Ag₅Pt [P4/mmm], neutral platinum-site vacancy (V_Pt), 24-atom cell, Pt-rich / MS-B86bl (remark: doubtful: it includes the strain energy of another functional's geometry) / E_f: 0.80 eV
TiHg2Cd [P4/mmm], neutral Hg vacancy, 32-atom cell, from the pure elements / DFT (PBEsol) / E_f: 1.39 eV
GaZnPd₂Sr [I4̄m2], neutral strontium-site vacancy (V_Sr), 25-atom cell, from the pure elements / DFT (PBEsol) / E_f: 3.60 eV
Al₆As₅Sb [R3], neutral arsenic-site vacancy (V_As) (site 3 of 3), 48-atom cell, from the pure elements / DFT-LDA (remark: doubtful: it includes the strain energy of another functional's geometry) / E_f: 3.81 eV
ScInAl2N4 [P3m1], neutral In-on-Sc antisite (site 2 of 2), 48-atom cell, from the pure elements / MACE-MPA-0 (machine-learned potential) / E_f: 3.46 eV
GaIn₇PAs₇ [P1], neutral arsenic-site vacancy (V_As) (site 2 of 7), 32-atom cell, from the pure elements / vdW-DF-cx (remark: doubtful: it includes the strain energy of another functional's geometry) / E_f: 2.29 eV
MoTaHf₂Si₂ [Pmc2₁], neutral native tantalum interstitial (Taᵢ), 24-atom cell, from the pure elements / MS-B86bl (remark: doubtful: it includes the strain energy of another functional's geometry) / E_f: 6.71 eV
Ni₅Pt₃ [Cmmm], neutral platinum-site vacancy (V_Pt) (next to 10 Ni and 2 Pt), 32-atom cell, Pt-rich / r2SCAN meta-GGA / E_f: 1.79 eV